{"formula": "NbS2F2", "sg": "P-1", "xc": "rVV10", "lowest optical phonon at the zone centre (negative if imaginary) [cm⁻¹]": 115.4}
{"formula": "YZn3Ni2", "sg": "Cmmm", "xc": "r²SCAN+rVV10", "volume [Å³/atom]": 15}
{"formula": "CdZn4STe4", "sg": "I-4", "case": "on the lattice of MgZn4STe4", "xc": "PBEsol", "lowest optical phonon at the zone centre (negative if imaginary) [cm⁻¹]": 55.55}
{"formula": "Sr2PtPd3", "sg": "R-3m, rhombohedral", "case": "+0.8% biaxial strain in the (10-10) plane", "xc": "PET-MAD-S 1.6 (machine-learned potential)", "energy relative to the unstrained cell [meV/atom]": 1.070, "mean in-plane stress, positive in tension [GPa]": 1.113}